DFT results

With DFT (r2SCAN), we obtain for Ge on the Si site in Heusler-type Mn3Si (site fraction 1/8) (remark: doubtful: the cells may be in different spin or electronic states, so their differences needn't come from the stated change) a cell length a of 5.659 angstrom, a mean dopant–neighbour distance over the 8 closest atoms of 2.480 angstrom and a relative change in volume per atom of 4.899 %.

With r2SCAN+rVV10, we obtain for Fe5 Ir1(101) [P4/mmm, no. 123] (film 8.0 angstroms in thickness) (remark: doubtful: it includes the strain energy of another functional's geometry) a γ_surf of 2.97 J/m^2.

Calculations on Hg2ZnS3 [Cmc21] with r2SCAN+D3(BJ)+SOC yield a calculated smallest direct gap of 0.615 eV.

With DFT (PBEsol), we obtain for the neutral S vacancy (site 3 of 4) in ordered TiSnS2.5Se1.5 [Cm, no. 8] (24-atom supercell, elemental reference states) a formation energy of 0.86 eV.

With r2SCAN+SOC, we obtain for the neutral Ag vacancy in Ag2 Pd9 Sc1 [P4/mmm, no. 123] (24-atom supercell, elemental reference states) (remark: doubtful: it includes the strain energy of another functional's geometry) a formation energy of 1.49 eV.

With hybrid DFT (HSE06), we obtain for Se on the B site in AlB2-type MoB2 (site fraction 1/16) a substitutional energy of 5.89 eV.

Calculations on ordered AgGaSe0.5Te1.5 [C2, no. 5] with DFT (PBEsol) (remark: doubtful: the gap is so narrow that the bands may be inverted) yield a hole conductivity effective mass (directional harmonic mean) of 0.075 m_e.

Calculations on Rh1 Ru4 Sc5 [P4/mmm, no. 123] with DFT (r2SCAN) yield a near-Fermi-level density of states (DOS, window half-width ≈ 0.4 eV) of 0.718 states/eV per atom.

With optB88-vdW, we obtain for Pb on the In site in Al5 As3 In1 Sb3 [P3m1, no. 156] (site fraction 1/4) (remark: doubtful: the moment doesn't fit the electron count, so bands are partly filled on this k-mesh) a calculated HOMO-LUMO gap of 0.000 eV.

With hybrid DFT (HSE06), we obtain for the (100) surface of LaNi2SbN [Cmcm] (3.8 Å film) a near-Fermi-level density of states (DOS, window half-width ≈ 0.2 eV) of 0.284 states/eV per atom.

With DFT (PBEsol), we obtain for Rb on the Na site (site 1 of 2) in Cl6 K1 Na2 Sb1 [R3, no. 146] (site fraction 1/8) a cell length a of 7.285 angstrom, a lattice parameter c of 18.92 angstrom, a mean dopant–neighbour distance over the 6 closest atoms of 3.143 angstrom and a relative change in volume per atom of 3.047 %.

Calculations on the (001) surface of Mg2Au2Ag3 [C2/m] (12.9 Å film) with DFT (PBEsol) yield a γ_surf of 1.20 J/m^2.

Calculations on Ag3 In1 Mg4 [P4/mmm, no. 123] with DFT (r2SCAN) yield a cell length a of 4.648 angstrom and a lattice parameter c of 7.052 angstrom.

With hybrid DFT (HSE06), we obtain for a neutral C antisite on the Si site (site 2 of 3) in C5 Nb1 Si3 W1 [P3m1, no. 156] (periodic cell with 40 atoms) a near-Fermi-level density of states (DOS, window half-width ≈ 0.4 eV) of 0.229 states/eV per atom.

With DFT (r2SCAN), we obtain for In on the Si site in ordered Si0.5Ge0.25Sn0.25 [Fmm2, no. 42] (site fraction 1/16) (remark: doubtful) a substitutional energy of 0.22 eV.

Calculations on Pd on the Zn site in zinc blende ZnS (site fraction 1/16) with DFT (PBEsol) yield a substitutional energy of 2.70 eV.